formula; symmetry; method; Ge 4p orbital occupancy per atom; occupied Ge 4p band center relative to the Fermi level [eV]
MnPt6Ge; P4/mmm; DFT-r2SCAN; 2.6; -5.28